DFT results

When an ordered monolayer of the sulfonic acid C4H10O3S (R-SO3H → RSO3* + H*, R = butyl, H* on a surface anion) on pristine (001) facet of monoclinic-phase HfO2 (3.79 molecules per nm², 1 per cell) is calculated with rev-vdW-DF2 (remark: this kind of calculation missed its lab check; such changes were mostly too negative), the change in work function on coating (the step in the vacuum level, with no band bending) is -1.40 eV.
We ran r2SCAN+rVV10 on rev-vdW-DF2 geometries on an ordered monolayer of the phosphonic acid C11H26NO3P (R-PO(OH)2 → RPO3H* + ½ H2, R = 11-aminoundecyl) on Cu(111) (clean surface) (4.55 molecules per nm², 1 per cell) (remark: this kind of calculation missed its lab check; such changes were mostly too negative) and found that its change in work function on coating is -0.54 eV.
When an ordered monolayer of the phosphonic acid C12H24F3O3P (R-PO(OH)2 → RPO3H* + ½ H2, R = 12,12,12-trifluorododecyl) on Ru(0001) (clean surface) (4.54 molecules per nm², 2 per cell) is calculated with BEEF-vdW on rev-vdW-DF2 geometries (remark: this kind of calculation missed its lab check; such changes were mostly too negative), the change in work function on coating is -0.96 eV.
When an ordered monolayer of the sulfonic acid C10H5F17O3S (R-SO3H → RSO3* + H*, R = 1H,1H,2H,2H-perfluorodecyl, H* on a surface anion) on bare α-Al2O3(0001) (3.41 molecules per nm², 2 per cell) is calculated with r2SCAN+rVV10 on rev-vdW-DF2 geometries (remark: this kind of calculation missed its lab check; such changes were mostly too negative), the change in work function on coating (the step in the vacuum level, with no band bending) is 1.01 eV.
We ran r2SCAN+rVV10 on rev-vdW-DF2 geometries on an ordered monolayer of the phosphonic acid C11H25O4P (R-PO(OH)2 → RPO3H* + ½ H2, R = 11-hydroxyundecyl) on W(110) (clean surface) (4.04 molecules per nm², 2 per cell) (remark: this kind of calculation missed its lab check; such changes were mostly too negative) and found that its change in work function on coating is -3.21 eV.